Computed values

[GGA-PBE] Li2AgAuPd2O4 in Pmm2, 2 + 2 superlattice: mean interatomic distance between gold and its 2 nearest neighbouring atoms = 2.255 Å